Task: estimate the HSE06 result for CoVS$_3$ (cobalt vanadium sulfide) [P2$_1$/m, No. 11].
Answer: calculated lowest direct bandgap 1.45 eV